Computed values

* hydroxylated α-Al2O3(0001), with 15.3 bridging OH per nm², band of the bend of OH bonded to two Al (the 3rd highest in wavenumber of 3 such; one mode per cell) at the reacting site before the step O-H* + SiMe3(NMe2) → O-SiMe3* + HNMe2, 1.4 nm² cell: r2SCAN+rVV10 (remark: such values missed their lab check in r2SCAN+rVV10; less sure, as it couples to atoms that were held) harmonic frequency 761 cm^-1, harmonic frequency of the deuterated isotopologue (D replacing H) 606 cm^-1
* SiO2(101) (α-cristobalite, 4.9 single silanols/nm²), band of the symmetric C-H stretch of CH3 bonded to Si (one mode per cell) at the reacting site after the step O-H* + SiMe2(NMe2)2 → O-SiMe(NMe2)2* + CH4, 1.6 nm² per periodic cell: GGA-PBEsol (remark: such values missed their lab check in r2SCAN+rVV10; the product may have lower forms) harmonic frequency 2946 cm^-1
* Si(100)-(2×1), with one H on each dimer atom, band of the antisymmetric deformation of CH3 bonded to N (the higher in wavenumber of 2 such; one mode per cell) at the reacting site after the step Si-H* + Hf(NEtMe)4 → Si-NEtMe* + HfH(NEtMe)3, 1.2 nm² cell: GGA-PBEsol (remark: the product may have lower forms) harmonic frequency 1434 cm^-1
* monoclinic HfO2 [#14], H–Ti complex (H(i)–Ti(Hf)), charge +1, C1 symmetry, local vibrational mode: the 2nd highest of 2, a bend or wag of H across its bond to O: RPBE at r2SCAN's lattice harmonic vibrational frequency 975 cm^-1
* beta-Si3N4, B dopant on a Si site (B(Si)), charge 0, Cs symmetry, local vibrational mode: the highest of 2, in a phonon gap: HSE06 at r2SCAN's lattice (remark: its lab check passed, but had no case like this) harmonic vibrational frequency (84-site supercell, single k-point) 845 cm^-1
* H-covered 3C-SiC(001)-2×1, band of the bend of SiH bonded to two C and Si (the lower in wavenumber of 2 such; one mode per cell) at the reacting site before the step CH3(g) + H* → CH4(g) (at a surface Si atom), 1.5 nm² per periodic cell: r2SCAN+rVV10 (remark: less sure, as it couples to atoms that were held) harmonic frequency 657 cm^-1, harmonic frequency of the deuterated isotopologue (D replacing H) 503 cm^-1
* gaseous TeO2Cl⁺, singlet, rearranged, cation of: chlorodioxotellurium: ωB97X-D3(BJ) harmonic vibrational wavenumber (mode 1 of 6, in increasing order) 101 cm^-1, harmonic vibrational wavenumber (mode 2 of 6, in increasing order) 129 cm^-1, harmonic vibrational wavenumber (mode 3 of 6, in increasing order) 251 cm^-1, harmonic vibrational wavenumber (mode 4 of 6, in increasing order) 629 cm^-1, harmonic vibrational wavenumber (mode 5 of 6, in increasing order) 846 cm^-1, harmonic vibrational wavenumber (mode 6 of 6, in increasing order) 1015 cm^-1
* H-covered In0.5Ga0.5P(001)-2×2, band of the wag of PH2 bonded to P (one mode per cell) at the reacting site after the step PH3(g) + H* → PH2* + H2(g) (at a surface P atom; with one H on each dimer), 1.3 nm² per periodic cell: rev-vdW-DF2 (remark: the product may have lower forms) harmonic frequency 692 cm^-1
* Ge(111) slab with a single H atom adsorbed on every top-layer atom, band of the Ge-H stretch of GeH bonded to three Ge (9 modes per cell), 1.2 nm² per periodic cell: rev-vdW-DF2 mean harmonic wavenumber weighted by IR intensity 1964 cm^-1
* monoclinic ZrO2 [#14], interstitial N (N(i)), charge +3, C1 symmetry, local vibrational mode: the 3rd highest of 3: RPBE at r2SCAN's lattice (remark: its lab check passed, but had no case like this) harmonic vibrational frequency 851 cm^-1